Calculated properties

clean (001)-oriented monoclinic HfO$_{2}$ surface, Si atom (in C6H16NSi; bonded to 2 H and N, and to O of the surface) of reacted SiH3(NiPr2) (split into C6H16NSi (on Hf and O) and H (on Hf)), surface coverage 0.95 nm⁻²
functional: r2SCAN+rVV10
remark: the surface is metastable, as it has a lower form; other products may be lower
shortest Si–H bond length: 1.48 Å
d$_{max}$(Si–H): 1.52 Å
r(Si-N): 1.68 Å
silicon–oxygen bond distance to the surface: 1.65 Å
perpendicular height above the outermost heavy atom of the adsorbate-free substrate: 1.2 Å

HfO2/SiO2 on Si(001), O atom (bonded to 3 Hf at 1.98 to 2.20 Å; 2.8 Å from the defect's centre; 4.6 Å into the amorphous HfO2 from the SiO2/HfO2 interface nearest the channel's upper face) at an O vacancy (charge 0; 3.5 Å into the amorphous HfO2 from the SiO2/HfO2 interface nearest the channel's upper face) in a stack
functional: HSE06 hybrid DFT
remark: one small model of the interface
ground-state IAO charge of O: -0.74 e

amorphous multicomponent oxide with In, Ga and Zn cations in a mole ratio of 5:1:6, O atom (bonded to 1 In and 3 Zn; 3.12 Å from the defect) at an O vacancy holding two H (charge 0; as two H on metals; the missing O was bonded to 4 Zn; nearest metals Zn at 1.9 Å, Zn at 1.9 Å, Zn at 1.9 Å, Zn at 2.2 Å and Ga at 3.5 Å)
functional: LAK on r2SCAN geometries
remark: such values missed their lab check; a learned potential made the glass
¹⁷O NMR quadrupolar coupling parameter C_Q: -1.31 MHz

AlAs (space group F-43m) doped with 6.8×10²⁰ cm⁻³ C occupying 3.12% of the As sublattice, periodically repeated neutral dopants, lattice constants fixed at the undoped r2SCAN values, no SOC
functional: TASK on r2SCAN geometries
remark: the same calculation in HSE06 missed its lab check
calculated hole-induced band gap change in the pristine host (jellium model, equal carrier density): 0.028 eV
hole optical mass in the jellium-doped pure host at equal carrier density: 0.557 mₑ
unscreened ħω_p (undoped host, same hole concentration in jellium): 1.30 eV

inward diffusion of Cl at the Si-terminated tetragonal MoSi2(112) surface, 1.2 Cl atoms/nm², from its most stable site on the surface to that up to 2.15 Å deep
functional: RPBE on rescaled rev-vdW-DF2 geometries
remark: not checked against measurements; a lower route may have been missed; the saddle leads to a state with a displaced host atom
overall ΔE‡ (no ZPE correction): 8.72 eV

indium gallium oxide (amorphous, 1 In per 5 Ga), O atom (bonded to 3 Ga; 2.74 Å from the defect) at an O vacancy (charge +2; the missing O was bonded to 3 Ga; nearest metals Ga at 2.2 Å, Ga at 2.6 Å, Ga at 2.9 Å, Ga at 3.1 Å and Ga at 3.1 Å)
functional: HSE06 on r2SCAN geometries
remark: such values missed their lab check; a learned potential made the glass
¹⁷O NMR quadrupolar coupling parameter C_Q: 7.14 MHz

ZrC (zirconium carbide) in Fm$\bar{3}$m, Co$_{Zr}$ center, rich limits from the elemental reference phases or the onset of spontaneous vacancy formation, neglecting secondary compound phases
functional: PBEsol on r2SCAN geometries
remark: not checked against measurements
dissolution energy of Co from bulk Co (Zr-rich): 4.80 eV
dissolution energy of Co from bulk Co (C-rich): 3.83 eV

m-zirconia, C$_{O}$-Ga$_{Zr}$, q = +1, 3-fold coordinated O site, host O–Zr bond lengths 2.05–2.16 Å
functional: r2SCAN meta-GGA
q$_{Bader}$(O) averaged over 2 atoms 3.1 Å from the defect center: -1.33 e
q$_{Bader}$(O) for one atom 3.4 Å from the defect center: -1.35 e
q$_{Bader}$(O) averaged over 2 atoms 3.7 Å from the defect center: -1.32 e
q$_{Bader}$(Zr) for one atom 3.8 Å from the defect center: 2.68 e
q$_{Bader}$(O) for one atom 4.0 Å from the defect center: -1.36 e
q$_{Bader}$(Zr) for one atom 4.0 Å from the defect center: 2.67 e

a single H adatom on Al(110)
functional: transition-state theory on PBEsol with r2SCAN+rVV10's prefactor
remark: the same calculation in r2SCAN+rVV10 missed its lab check on barriers
per-path rate constant for hopping in the direction with the second-lowest barrier at 25 °C: 3.8e+08 s⁻¹
per-path rate constant for hopping in the direction with the second-lowest barrier at 100 °C: 2.8e+09 s⁻¹
per-path rate constant for hopping in the direction with the second-lowest barrier at 250 °C: 2.8e+10 s⁻¹
per-path rate constant for hopping in the direction with the second-lowest barrier at 400 °C: 1e+11 s⁻¹

indium zinc oxide (amorphous, 1 In per 1 Zn), O atom (bonded to 4 In; 3.97 Å from the defect) at an O vacancy with one H 2.3 Å away (charge -1; as H on metal; the missing O was bonded to 1 In and 3 Zn; the metals nearest to the vacant site are In at 1.9 Å, Zn at 2.0 Å, Zn at 2.2 Å, Zn at 2.2 Å and In at 3.0 Å)
functional: HSE06 on r2SCAN geometries
remark: such values missed their lab check; a learned potential made the glass; it may ionize in a larger cell; metals trap two of the electrons, and in HSE06 such forms are almost never as stable as charge +1
¹⁷O NMR quadrupolar coupling parameter C_Q: 2.48 MHz

α-quartz SiO2(0001) with 9.7 geminal silanols per nm², band of the antisymmetric Si-O stretch of OH bonded to Si (mixed with the bend of OH bonded to Si; 2 modes per cell) at the reacting site before the step O-H* + HfCl4 → O-HfCl3* + HCl, 1.4 nm² cell
functional: GGA-PBEsol
remark: not checked against measurements; rough, from few k-points
sum of the two in-plane components of the infrared intensity per cell: 480 km/mol

reaction Si2H6* → 2 SiH3* on Si-terminated CoSi2(111) precovered with 1.3 iPr-amd per nm², 1.49 nm² cell, iPr-amd: N,N'-diisopropylacetamidinate
functional: RPBE//rev-vdW-DF2
remark: not checked against measurements
reaction energy for separately adsorbed reactants and products: -0.41 eV

gaseous LaH(OiPr)2, name: hydridodiisopropoxolanthanum
functional: binary-encounter-Bethe (BEB) theory on G0W0 levels//ωB97X-D3(BJ)
remark: not checked against measurements
total electron ionization cross section at 70 eV: 28.4 Å²
total electron ionization cross section at 100 eV: 27.6 Å²
total electron ionization cross section at 200 eV: 21.8 Å²
total electron ionization cross section at 500 eV: 12.8 Å²
total electron ionization cross section at 1000 eV: 7.74 Å²

TiTaN$_{2}$ in I4$_{1}$/amd, Au$_{Ta}$ center, atomically ordered alloy
functional: r2SCAN meta-GGA
q$_{Bader}$(Au): 0.28 e
local magnetic moment on Au: 0 Bohr magnetons
defect relaxation volume: 8.0 Å^3
shortest Au-N interatomic distance: 2.09 Å

indium gallium oxide (amorphous, 3 In per 1 Ga), O atom (neighbours In at 2.05 Å (which has 5 O), In at 2.08 Å (5 O), In at 2.12 Å (6 O)), defect-free quenched configuration #5, spectral broadening 1 eV, measured ZnO peak used as the energy calibration standard
functional: r2SCAN with half a core hole
remark: such values missed their lab check; a learned potential made the glass
leading-edge position of the O K-edge XAS at σ$_{abs}$ = 0.25 Mb: 531.47 eV
O K-edge XAS centroid (528–548 eV): 538.48 eV
O K-edge NEXAFS peak position (1st of 4): 533.6 eV
energy position of oxygen K-edge XANES peak 2 of 4: 536.3 eV
energy of the 3rd of 4 absorption maxima at the oxygen K edge: 540.5 eV
energy position of peak 4 of 4 in the O K-edge X-ray absorption near-edge structure: 546.0 eV

amorphous In-Zn oxide (In:Zn = 2:1), In atom (bonded to 6 O; 3.79 Å from the defect) at an O vacancy (charge 0; the missing O was bonded to 3 In; nearest metals In at 1.7 Å, In at 2.1 Å, In at 3.4 Å, In at 3.6 Å and In at 3.8 Å)
functional: r2SCAN meta-GGA
remark: such values missed their lab check, which had only other elements; a learned potential made the glass; it may ionize in a larger cell; the sign means little, as η is near 1
¹¹⁵In C_Q: -122 MHz
EFG asymmetry parameter η: 0.95